Calculated properties

| crystal | symmetry | case | theory | remark | result |
|---|---|---|---|---|---|
| scheelite-type SrMoO4 | I41/a, #88 | Sr-site vacancy | r²SCAN with HSE06 band edges | further charges may be stable | zero-phonon line energy E_ZPL for capture of an electron by the defect with charge -1 3.77 eV; reorganization energy for electron capture by the q = -1 defect 1.37 eV; mean phonon energy ħω for electron capture at q = -1 63 meV; HR factor S, lower limit (e⁻ capture, charge state -1) 21.6; classical electron capture barrier ΔEb (initial charge -1) 1.05 eV; luminescence band maximum for radiative capture of an electron by the defect with charge -1 2.40 eV |
| hexagonal TaRu3 | P-6m2, #187 | Si in dilute solid solution | r2SCAN meta-GGA | it replaces Ta; with a chemical potential of -1.07 eV for the replaced atom | heat of solution ΔH_sol from the pure element -2.40 eV |
| Rh2O3 | Pbcn | interstitial H | r²SCAN with HSE06 band edges | further charges may be stable | unpaired electron number in the q = +1 state 0.00; unpaired electron number in the q = 0 state 1 |
| tetragonal AgCuIn2S4 | I-4, #82 | (110) surface, CuInS2-terminated, with S beneath, from the bulk band edges | r2SCAN meta-GGA | - | EA 5.0 eV |
| tetragonal Cu2MgGeSe4 | I-42m, #121 | (101) surface, Cu-terminated, with Se beneath, from the bulk band edges | r2SCAN meta-GGA | - | ionization potential (IP) 5.5 eV |
| triclinic Ca2ZrTiSi2O10 | P-1, #2 | Li incorporated on the Ca sublattice | r²SCAN with HSE06 band edges | further charges may be stable | zero-phonon line energy E_ZPL for capture of an electron by the defect with charge 0 3.91 eV; reorganization energy for electron capture by the q = 0 defect 1.50 eV; mean phonon energy ħω for electron capture at q = 0 61 meV; HR factor S, lower limit (e⁻ capture, charge state 0) 24.5; classical electron capture barrier ΔEb (initial charge 0) 0.96 eV; luminescence band maximum for radiative capture of an electron by the defect with charge 0 2.40 eV |
| 2H-MoS2 | P63/mmc, #194 | Er incorporated on the Mo sublattice | r²SCAN+rVV10 with HSE06 band edges | further charges may be stable; 4f levels left out | transition level ε(0/−1) measured from the VBM 0.15 eV; transition level ε(0/−1) measured down from the CBM 1.32 eV |
| orthorhombic VPd2 | Immm, #71 | (011) surface, Pd-terminated, with V beneath | r2SCAN meta-GGA | - | half the trace of the surface stress tensor (tensile positive) 2.0 N/m |
| rock-salt BaO | Fm-3m, #225 | H in an interstitial position, growth conditions most conducive to defect formation | r²SCAN with HSE06 band edges | - | defect formation energy of the +1 charge state for EF at the valence band edge -1.21 eV; defect formation energy of the -1 charge state for EF at the valence band edge 4.30 eV |
| monoclinic K3BAs2 | C2/c, #15 | K-site vacancy, 4e Wyckoff site, (x, y, z) = (0, 0.15, 0.25) | HSE06 hybrid DFT | further charges may be stable | transition level ε(0/−1) measured from the VBM 0.23 eV; transition level ε(0/−1) measured down from the CBM 1.88 eV |
| monoclinic TiW | P21/m, #11 | (10-1) surface, Ti2W-terminated, with TiW2 beneath | r2SCAN meta-GGA | - | work function Φ 3.8 eV |
| HfB12 | Fm-3m | neutral B vacancy, B-rich | r2SCAN meta-GGA | - | formation energy before relaxation 3.58 eV |